First-principles data

Lu<sub>2</sub>SbS<sub>3</sub>Br<sub>3</sub> (space group P2<sub>1</sub>/m, no. 11) by r2SCAN+D4 -> net magnetic moment 0.00 μB per atom
MoBe (space group Cmcm), (010) surface by r2SCAN -> work function 4.99 eV
MgGeP2 (space group I-42d) by HSE06 -> theoretical least direct gap 2.07 eV [measured: MgGeP2 (sphalerite, F-43m): band gap = 2.0 eV]
BeAl2O4 (space group Pnma) by r2SCAN -> density 3.71 g/cm³, energy above competing phases -16 meV/atom, cohesive energy 6.42 eV/atom [measured: density = 3.69 g/cm³ (chrysoberyl, X-ray density from cell)]
Cs2AgVS4 (space group Fddd) by HSE06 -> theoretical least direct gap 2.60 eV
LaMnC2 (space group Pmc21) by r2SCAN -> theoretical band gap 0.00 eV
K<sub>3</sub>OsN<sub>3</sub> (space group R-3c, no. 167) by r2SCAN+rVV10 -> density 3.80 g/cm³, energy above competing phases 61 meV/atom, cohesive energy 3.92 eV/atom
ThSeS (space group P-62m, no. 189) by r2SCAN+rVV10 -> bulk modulus 104 GPa